Simulation summary

Crystal, Space group, System, Functional, "off-diagonal fraction κOD/κL at 600 K (phonon Boltzmann transport, MLFF) [%]", "τ_4ph⁻¹/τ_tot⁻¹ for heat-carrying phonons at T = 600 K (machine-learned potential, Boltzmann equation) [%]", Thermal-conductivity-weighted median phonon mean free path at 600 K from the BTE with a machine-learning interatomic potential [nm]
NbO(PO4), #85, temperature: 600, "Boltzmann equation in PET-MAD, on a structure that the potential relaxed and DFT didn't", 11, 24, 5.9
ZrO2, Pnma, temperature: 600, "Boltzmann equation in PET-MAD, on a structure that the potential relaxed and DFT didn't", 11, 9, 11.1